Calculated properties

An O atom (bonded to 1 In and 2 Ga; 2.84 Å from the defect) (the higher in coupling of 2 such) at an O vacancy holding two H (charge 0; as two H on metals; the missing O was bonded to 1 In and 2 Ga; nearest metals Ga at 1.8 Å, In at 2.2 Å, Ga at 2.4 Å, Ga at 3.4 Å and Ga at 3.8 Å) in In-Ga-Zn oxide (amorphous, 2:3:1 metal atomic ratio) was studied in r2SCAN (remark: such values missed their lab check; a learned potential made the glass), where its electric quadrupole coupling constant C_Q of the O-17 nucleus equals 5.42 MHz and its electric field gradient asymmetry parameter equals 0.63.
An H that isn't a hydroxyl's at an O vacancy holding one H (charge 0; with one electron trapped on metals) in In-Ga-Zn oxide (amorphous, 1:1:2 metal atomic ratio) was studied in HSE06 on r2SCAN geometries (remark: not checked against measurements; a learned potential made the glass; such forms are almost never the stable ones; some sites may ionize in a larger cell; some sites have a separate and much higher structure than the next lower charge's), where its A_iso, ¹H (mean, 4 sites bonded to 2 Zn) equals 20 MHz.
Cl elimination from SiCl2N(C(CH3)(NCH(CH3)2))(CH(CH3)2)* on Ni/Si-terminated NiSi(010), lattice axes ordered b < a < c, yielding SiClN(C(CH3)(NCH(CH3)2))(CH(CH3)2)* + Cl* was studied in r2SCAN+rVV10//rev-vdW-DF2 (remark: not checked against measurements), where its ΔEr (each adsorbed species calculated separately) equals -0.46 eV.
Os on In's site in bixbyite In2O3 in Ia-3 (on the In site with 6 O neighbours at a mean 2.19 Å, net spin 2 μB at charge +3 and 3 μB at charge +2, in a metastable form at charge +2) was studied in DD-r2SCAN (remark: from an extrapolated curve; such barriers missed their lab check, and real ones can be far lower), where its Eb,n (classical, CC diagram, q = +3 before capture) equals 0.22 eV.
a shorted capacitor of wurtzite Al0.67Sc0.33N (0001) on Pt(111) and under Nb-ended NbN(111) (8 cation planes thick, ordered alloy with zigzag chains of the rarer cation, fcc Pt and rock-salt NbN strained to fit the film, abrupt single-domain model, polarized away from the top interface, planes counted from the interface that the polarization points away from) was studied in r2SCAN+rVV10 (remark: not checked against measurements; the top electrode is strained by up to 5.0%), where its mean Bader charge per cation in cation plane 1 equals 2.20 e, its mean Bader charge per cation in cation plane 2 equals 2.22 e, its mean Bader charge per cation in cation plane 3 equals 2.23 e, its mean Bader charge per cation in cation plane 4 equals 2.23 e, its mean Bader charge per cation in cation plane 5 equals 2.23 e and its mean Bader charge per cation in cation plane 6 equals 2.23 e.
Within harmonic transition-state theory on optB88-vdW//rev-vdW-DF2, the reaction CH3CH(CH3)OH* → CH3CH(CH2)OH* + H* on Rh(111) precovered with 6.0 Cl per nm² (1.01 nm² cell) (remark: the same calculation in rev-vdW-DF2 missed its lab check on clean surfaces' barriers; may be too fast, as any rise to the separated fragments isn't counted) is found to have a log10 of the forward rate coefficient in s⁻¹ at 200 °C of 3.2, a log10 of the forward rate coefficient in s⁻¹ at 300 °C of 4.6 and a log10 of the forward rate coefficient in s⁻¹ at 400 °C of 5.7.
The (Se_{Si} + O_{i}) complex in Si (elemental silicon) (charge +1, spin 1/2, about Cs symmetry, nucleus: Si with 4 Si at 2.35 to 2.37 Å, 5.82 Å from the atom with the most spin, mean of 2 alike) was studied in HSE06 (remark: probably depends on the cell's size; the isotropic part lacks core polarization), where its smallest-magnitude principal value of the ²⁹Si hyperfine tensor equals -17.5 MHz, its ²⁹Si principal hyperfine coupling constant (intermediate in magnitude) equals -17.6 MHz and its ²⁹Si principal hyperfine coupling constant of largest magnitude equals -19.2 MHz.
A Si atom (in C6H14NSi; bonded to 2 H and N, and to N of the surface) of reacted SiH3(NiPr2) (split into C6H14NSi (on N and Si), H (on Si) and 2 × H (on N)) on clean (0001) surface of β-Si3N4 (θ = 0.67 nm⁻²) was studied in r2SCAN ΔSCF on r2SCAN+rVV10 geometries (remark: not checked against measurements; the surface is metastable, as it has a lower form; other products may be lower), where its Si 2p3/2 binding energy shift relative to Si bonded to 3 H and N in gas-phase SiH3(NiPr2) equals 0.08 eV, its silicon 2p3/2 initial-state core-level shift relative to Si bonded to 3 H and N in gaseous SiH3(NiPr2) equals 1.35 eV and its final-state relaxation contribution to the Si 2p3/2 BE shift with respect to the Si atom bonded to 3 H and N in the gas-phase SiH3(NiPr2) molecule equals -1.27 eV.
The (Si_{Hf} + V_{O}) complex in HfSiO4 (hafnium(IV) silicate) in No. 141 (lowest-energy configuration for each charge state) was studied in r2SCAN (remark: the supercell may bias an open shell's anisotropy; not checked against measurements), where its P_min (q = -1, EF at VBM), lowest principal value of the elastic dipole tensor Pij (P > 0 for expansion) equals -5.1 eV, its middle eigenvalue of the elastic dipole tensor, charge state -1, EF at the valence band maximum (positive for lattice expansion) equals 1.1 eV and its largest principal value of the elastic dipole tensor in charge state -1 with the Fermi level at the VBM (positive for lattice expansion) equals 1.4 eV.
SiBr(OH)3 + H2O → Si(OH)4 + HBr (gas-phase protonolysis) was studied in PBE0-D3(BJ)//ωB97X-D3(BJ) (remark: the same calculation in ωB97M-V missed its lab check on activation energies), where its H(TS) − H(separated reactants) at 298 K on the singlet (S = 0) surface equals 42.8 kJ/mol.
The (Mg_{Zr} + Sc_{Zr}) complex in monoclinic zirconium oxide (charge -1, atom: Sc with 6 O at 2.08 to 2.26 Å, part of the defect) was studied in r2SCAN ΔSCF (remark: such values missed their lab check, which had only other elements), where its ΔEB(Sc 2p) relative to Sc_Zr (q = -1) equals 0.01 eV, its initial-state contribution to the Sc 2p core-level shift relative to substitutional Sc on the Zr site in charge state -1 equals 0.03 eV and its final-state component of the Sc 2p CLS (vs. Sc_Zr with q = -1) equals -0.02 eV.
Within r2SCAN+rVV10, the etch step HBr(g) → Br (on 1 Ta) + H (on 1 N) (HBr splitting its H-Br bond, starting over Ta and N) on bare cubic TaN(100), distorted (lateral cell area of 1.54 nm²) (remark: not checked against measurements; its electronic state is in doubt; the ideal slab's distortion is peculiar to this cell) is found to have a reaction energy from the separated reactants to the product of -2.41 eV.
Within PBEsol, the band of the symmetric O-H stretch of hydrogen-bonded OH2 bonded to La (one mode per cell) at the reacting site before the step La-O-H* + HfCl4 → La-O-HfCl3* + HCl (earlier: LaCp3 binds at O-H and loses Cp as CpH, then H2O replaces the grafted group's Cp with OH, releasing CpH (twice)) on alpha-cristobalite SiO2 (101) surface carrying 4.9 × 10¹⁴ single silanols/cm² (lateral cell size 1.6 nm²) (remark: not checked against measurements; other bonds also changed, which the equation doesn't show; rough, from few k-points) is found to have an IR band intensity per simulation cell (sum over both field directions parallel to the surface) of 55 km/mol.
Within transition-state theory on r2SCAN+rVV10, the etch step (*Ge)(*GeH)2Ge• + CH3F(g) → (*Ge)(*GeH)2GeF + CH3(g) (the dangling bond taking F from CH3F) on Ge(110) surface with each topmost Ge atom bonded to one H atom (periodic slab with a lateral area of 1.36 nm²) (remark: this method missed its lab check on barriers; semilocal DFT tends to lower or remove radicals' barriers) is found to have a log10 of the forward rate per vacant site (s⁻¹) from the gas at a reactant partial pressure of 1 Torr and 25 °C of -9.4, a log10 of the forward rate per vacant site (s⁻¹) from the gas at a reactant partial pressure of 1 Torr and 250 °C of -3.7, a log10 of the forward rate per vacant site (s⁻¹) from the gas at a reactant partial pressure of 1 Torr and 600 °C of -0.4, a log10 of the forward rate constant (s⁻¹) at 25 °C, starting from the adsorbed reactant of -2.9 and a log10 of the forward rate constant (s⁻¹) at 250 °C, starting from the adsorbed reactant of 3.6.
Within r2SCAN with half a core hole, an O atom (neighbours Ga at 1.95 Å (which has 5 O), In at 2.07 Å (5 O), In at 2.07 Å (6 O)) in low-density amorphous structure of InGaZnO4 at 5.24 grams per cubic centimetre (melt-quench model no. 6, without defects, 1 eV smearing, energy calibration from the experimental ZnO peak position) (remark: not checked against measurements; a learned potential made the glass) is found to have an O K-edge absorption intensity at the top of peak 1 of 4 (as a cross section) of 0.90 Mb, a σ_abs at O K-edge peak 2 of 4 of 0.82 Mb, a σ_abs at the 3rd of 4 O K-edge peaks of 0.77 Mb and an O K-edge XAS peak cross-section (peak 4 of 4) of 0.83 Mb.
Re on Si's site in 4H-SiC in P63mc (in its lowest form at each charge) was studied in HSE06 (remark: not checked against measurements), where its formation energy relative to the unstrained crystal at -1.5% hydrostatic volume strain, charge -1, Fermi energy at the valence band edge equals 162 meV, its formation energy relative to the unstrained crystal at +1.5% hydrostatic volume strain, charge -1, Fermi energy at the valence band edge equals -157 meV, its change in defect formation energy at -2% biaxial strain in the (001) plane for charge state -1, with the Fermi level at the VBM equals 315 meV, its change in defect formation energy at +2% biaxial strain in the (001) plane for charge state -1, with the Fermi level at the VBM equals -490 meV, its strain-induced shift in formation energy for the lowest-energy defect orientation, uniaxial stress along [100], -1% strain, q = -1, EF = E_VBM equals 8 meV and its strain-induced shift in formation energy for the lowest-energy defect orientation, uniaxial stress along [100], +1% strain, q = -1, EF = E_VBM equals -118 meV.
Within HSEsol, Li on Ga's site next to interstitial Li in wurtzite GaN in P63mc (in its lowest form at each charge) (remark: not checked against measurements) is found to have a charge-state transition level (+1/0) referenced to the VBM of 0.20 eV, a dε(+1/0)/dP, referenced to the VBM of -9 meV/GPa and a d(EC − ET)/dp, +1/0 level of 45 meV/GPa.
Within rev-vdW-DF2, SiF2CH3* → CH3* + SiF2* on the Si-terminated ZrSi2(021) surface (c < a < b) (remark: not checked against measurements) is found to have a ΔEr (each adsorbed species calculated separately) of -0.19 eV.
Within DD-r2SCAN, the (F_{O} + H_{i}) complex in ordered Hf0.5Zr0.5O2 in No. 7 (at an O site coordinated by 1 Hf and 2 Zr (mean distance 2.11 Å), magnetic moment 0 μB in charge state +2 and 1 μB in charge state +1) (remark: one charge is never the lowest (negative U); the pair isn't bound at some charges; from an extrapolated curve; such values missed their lab check) is found to have a relaxation energy in charge state +1, from the equilibrium geometry of charge state +2 of 0.90 eV and a mean number of phonons emitted (Huang–Rhys factor) on relaxing in charge state +1 from the charge +2 geometry of 20.
Within r2SCAN, W substituting for Ni at the Σ3 (111)[1-10] symmetric tilt grain boundary in CsCl-type NiAl (solute concentration per unit boundary area: 7.04 nm⁻²) is found to have a shortest tungsten-aluminum distance of 2.65 angstrom, a shortest tungsten-nickel distance of 2.67 angstrom, a Bader charge of the W solute of -1.62 e and an expansion normal to the boundary relative to the clean boundary of 0.27 angstrom.
F on N's site with added H near the interface of Si3N4 on the polar faces of GaN (1.2 Å from the Si3N4/Ga-face GaN(0001) interface (interface 1), on the GaN side) was studied in HSE06 (remark: one site in one model; its depth differs with its charge; this method missed its lab check), where its thermodynamic charge-state transition energy (+3/+1) from the valence band top of GaN equals 2.10 eV.
Within LAK on r2SCAN geometries, an O atom (bonded to 1 Ga and 3 Zn at 1.87 to 2.15 Å) in In-Ga-Zn oxide (amorphous, 1:3:2 metal atomic ratio) (melt-quench model no. 6, without defects) (remark: such values missed their lab check; a learned potential made the glass) is found to have an electric quadrupole coupling constant C_Q of the O-17 nucleus of 2.50 MHz.
Within ωB97M-V/C-PCM//B3LYP-D4, hydrolysis of the Ga–N bond in the GaN cluster model GaCl2(H2O)-NHGa(OH)2(H2O) by H2O in aqueous solution (hydrolyzed in pure water, 3 more waters included explicitly) (remark: this method missed its lab check; includes the metal's uptake of water; the metal may hold too few waters; forms with a further bridge, which can be much lower, were left out) is found to have a ΔGRC relative to isolated reactants (T = 25 °C) of 8.7 kJ/mol, a ΔGTS relative to the free reactants for Ga–N bond scission at 25 °C of 32.7 kJ/mol and a ΔGPC relative to isolated reactants (T = 25 °C) of -24.0 kJ/mol.
3C-SiC:Ti (F-43m, [Ti] = 1.5×10²¹ cm⁻³, 3.12% of Si sites) (periodic charge-neutral doping, pristine r2SCAN lattice constants, SOC not included) was studied in HSE06 on r2SCAN geometries (remark: not checked against measurements), where its number of free carriers per dopant atom in the host bands equals 0.00, its theoretical undoped host band gap equals 2.223 eV and its theoretical minimum filled-to-empty band gap E_gap of the doped material across the Brillouin-zone sampling points equals 2.325 eV.
the gas-phase ligand exchange Rh(Me-amd)(CO)2 + SiH2Cl2 → RhCl(CO)2 + SiH2ClN(C(CH3)(NCH3))(CH3) (Me-amd: N,N'-dimethylacetamidinate) was studied in PBE0-D3(BJ)//ωB97X-D3(BJ) (remark: not checked against measurements; the saddle lies below the separated products; a lower saddle may exist), where its H(TS) − H(separated reactants) at 298 K on the singlet (S = 0) surface equals 20.9 kJ/mol.
The V_Ni–B complex in Ni2Al3 in No. 164 was studied in PBEsol on rescaled r2SCAN geometries (remark: not checked against measurements; the lowest interstitial has a host atom off its site, which may take a high barrier to reach; in the undisturbed crystal it would dissolve less, bind to vacancies more strongly and perhaps move faster), where its base-10 logarithm of the number of vacancies per host atom needed to bind half of the boron atoms at 100 °C equals -15.9, its base-10 logarithm of the number of vacancies per host atom needed to bind half of the boron atoms at 400 °C equals -8.7 and its base-10 logarithm of the number of vacancies per host atom needed to bind half of the boron atoms at 800 °C equals -5.3.
Hf_{Mo} in Mo2C (molybdenum hemicarbide) in No. 60 was studied in r2SCAN, where its q_Bader(Hf) equals 1.63 e, its local magnetic moment on Hf equals 0 Bohr magnetons, its defect relaxation volume equals 4.3 Å³ and its shortest hafnium-carbon distance equals 2.19 angstrom.
Within LDA, Zn-doped wurtzite BeO with Zn on 4.17% of cation sites (zero pressure, single Be46Zn2O48 SQS realization, uniform (no nucleation or domain walls) switching through the layered hexagonal structure) (remark: the same calculation in r2SCAN+rVV10 missed its lab check; real films switch at far lower fields) is found to have a theoretical intrinsic coercivity from the steepest slope of the polarization-reversal path, forward of 48.5 MV/cm and an intrinsic Ec from the steepest slope of the path (backward) of 48.3 MV/cm.
Within r2SCAN ΔSCF on r2SCAN+rVV10 geometries, a surface Hf atom (bonded to 6 O and H; 1.2 Å below the adsorbate-free surface's top heavy atom) beside intact adsorbed Si2H6 on clean m-HfO2(001) (θ = 0.95 nm⁻²) (remark: its lab check passed, but had no case like this; the surface is metastable, as it has a lower form; its calibration, in a metal, may not carry over; at best metastable, as a reacted form is lower; a bond of the surface opens; less sure for a transition metal in a compound) is found to have a binding energy Eb of the hafnium 4f7/2 level with respect to the vacuum level of the surface without adsorbates (calibrated to one measured line) of 22.13 eV.
the pre-reaction complex of the gas-phase ligand exchange NiHCl + SiH4 → NiH2 + SiH3Cl (triplet state) was studied in ωB97X-D3(BJ), where its r(Si–Cl) for the bond made in the reaction equals 4.09 angstrom and its Si-Cl Mayer bond order (bond formed by the reaction) equals 0.00.
The V_N–S complex in Ti2N (dititanium nitride) in No. 136 (S neighboring 6 Ti, incl. N vacancy formation, μ_S from H2S with H2 as product, μ_N from pure N) was studied in r2SCAN (remark: not checked against measurements), where its heat of solution without zero-point correction equals 2.63 eV and its ZPE-corrected solution energy equals 2.58 eV.
A Cl atom (bonded to Nb) of intact adsorbed NbCl5 on bare Ru(0001) surface (θ = 0.99 nm⁻²) was studied in RPBE ΔSCF on r2SCAN+rVV10 geometries (remark: not checked against measurements; a charge-transfer final state, so the main line may lie higher), where its ΔEB(Cl 2p3/2) + Φ(adsorbate-free surface), relative to the average over 5 Cl bonded to Nb in gaseous NbCl5 equals -3.34 eV.